Calculated properties

ZrCu in Cm, #8, (110)-oriented surface / r²SCAN / surface energy: 1.7 J/m2
CuGaSeS in I212121, #24, (011)-oriented surface / r²SCAN / surface energy: 0.5 J/m2
Bi3GeSe6 in Cmc21, #36, (110)-oriented surface / r²SCAN+rVV10 / surface energy: 0.3 J/m2
Sr2IrTaO6 in C2/m, (001) surface / r²SCAN / surface energy: 1.7 J/m2